zinc-blende ZnSe, As(Zn), +1 charge state, 1 × 10²⁰ defects per cm³, excluding phonon scattering by free carriers by HSE06 (partly with r2SCAN force constants) + T-matrix and Boltzmann transport (remark: the same calculation in r2SCAN missed its lab check on dopants that give free carriers; from a small supercell, whose images affect the defect strongly) → phonon thermal conductivity at 300 K with the defect's mass mismatch but unchanged force constants 17.4 W/(m K)
Ti3SiC2 in P63/mmc, Os migration by the vacancy mechanism, on Si's site, paired with a vacancy of Si by RPBE on r2SCAN geometries (remark: the same calculation in r2SCAN missed its lab check) → activation energy for diffusion with a frozen-in vacancy concentration 0.72 eV